DFT-r2SCAN predicts that VMnGe2 (P21) has a bulk modulus of 106 GPa.
DFT-r2SCAN gives IrCoRe4 (Amm2) a magnetic moment per atom of 0.00 μB/atom.